DFT results

| Crystal | Case | Method | Remark | Surface energy [J/m²] |
|---|---|---|---|---|
| (001) anticotunnite Mg₂Si surface | thickness t = 16.0 Å | optB86b-vdW | doubtful: it includes the strain energy of another functional's geometry | 0.93 |